Within rSCAN, CuAgBr₆ in R3̄, no. 148 (remark: doubtful: it includes the strain energy of another functional's geometry) is found to have a formation energy of -0.25 eV/atom.